Simulation summary

| Formula | System | Functional | Remark | Decadic logarithm of the rate constant for release of the gaseous product from the surface in s⁻¹ at 250 °C |
|---|---|---|---|---|
| amorphous HfO2 with 6.7 OH per nm² | reaction OH* + Hhfac → hfac* + H2O (Hhfac = hexafluoroacetylacetone (enol)), 1.19 nm² cell, gas at 10 Pa | transition-state theory on ωB97M-V//r2SCAN+rVV10 | not checked against measurements; one patch of a glass that a learned potential made; other bonds change too | 0.0 |